DFT results

Ru(tmm)(CO)3 adsorbed on Al-terminated RuAl(100) precovered with 14.9 Al per nm², 1.61 nm² cell, tmm: trimethylenemethane
functional: rev-vdW-DF2
remark: the surface itself rearranges; an adsorbed state may be short-lived; the layer is metastable
shortest bond from adsorbate Ru to surface Al: 2.45 Å
shortest bond from adsorbate C to surface Al: 1.98 Å
shortest bond from adsorbate O to surface Al: 1.86 Å
longest Ru-C bond length within the adsorbate: 2.43 Å
longest C-C bond length within the adsorbate: 1.50 Å
longest C-O bond length within the adsorbate: 1.47 Å